Formula	System	Method	Remark	Result
isolated slab with 8 metal-atom layers built from bulk P42/nmc ZrO2 in the (112) orientation	Miller indices referred to a 3.6 × 3.6 × 5.2 Å cell, 1 HCl adsorbed per 37 Å² surface cell on each side	r²SCAN on r²SCAN+rVV10 geometries	not checked against measurements; the bare film is only metastable; it may have no barrier to the lower form; only metastable	adsorption energy per HCl relative to the bare film (negative if favorable) -2.449 eV
unsupported 6-cation-layer (010) slab cleaved from ferroelectric o-HfO2 (Pca21)	polar axis along c, each face with 2 extra O in peroxide form per 26 Å² surface cell	PBEsol on r²SCAN+rVV10 geometries	not checked against measurements; the bare film is only metastable	peroxide formation energy per added O, referenced to the clean slab and O2 (negative = exothermic) 0.041 eV
a free-standing (101) film of 8 cation layers cut from polar orthorhombic (Pca21) Hf0.5Zr0.5O2	polar axis c, Hf and Zr in alternate planes, with 1 × (F⁻ added on the positive face and H⁺ added on the negative face) per 37 Å² cell	HSE06 on r²SCAN+rVV10 geometries	not checked against measurements; the bare film is only metastable	ΔE_rxn per pair of charges added to the faces (clean-slab reference, HF consumed, exothermic if negative) -3.266 eV